Calculated properties

Pb$_{2}$Hg$_{2}$S$_{3}$Te in Pmmm, orthorhombic by r2SCAN => E$_{form}$ -0.30 eV/atom
Co$_{2}$GaGe in Fm$\bar{3}$m, cubic, +2.25% strain along [111], no Poisson relaxation by SCAN => magnetic moment 0.37 Bohr magnetons per atom